Simulation summary

According to r2SCAN, a Zr₃Nb gate electrode on HfO₂ (remark: a learned potential made the glass; this method failed a lab check: effective work function on HfO₂) has an effective work function of 3.56 eV.
According to r2SCAN+rVV10, tetragonal InBi(102) grown on orthorhombic BiNbO₄(010) has a shortest distance across of 2.16 Å and an interface dipole of 1.15 eV.
According to r2SCAN+rVV10, BiMgNi₂O₆ in R3 (remark: the magnetic order is undecided) has a net magnetic moment of 0.30 μB/atom.
According to r2SCAN+rVV10, cubic HfIr₃(110) grown on orthorhombic ScAlN₂(110) [wurtzite (10-10)] (remark: this method failed a lab check: work of separation) has a work of separation of 3.13 J/m².
At the r2SCAN level, BT2 in C2 shows a bulk modulus of 132 GPa.
According to r2SCAN+rVV10, cubic Sr₃BiN(110) grown on monoclinic ZrS₃(001) has a work of separation of 1.03 J/m², a shortest distance across of 2.98 Å and an interface dipole of -3.07 eV.
At the r2SCAN+rVV10 with HSE06 band edges level, orthorhombic CaSO₄(010) with a tetragonal ZrS(001) overlayer (remark: this method failed a lab check: a barrier's change between two metals on one substrate) shows an electron barrier of 2.89 eV and a hole barrier of 5.33 eV.
According to r2SCAN+rVV10 with HSE06 band edges, monoclinic Al₂O₃(100) with a trigonal SiTe₂(101̄0) overlayer (remark: this method failed a lab check: a barrier's change between two metals on one substrate) has an electron barrier of 3.29 eV and a hole barrier of 3.34 eV.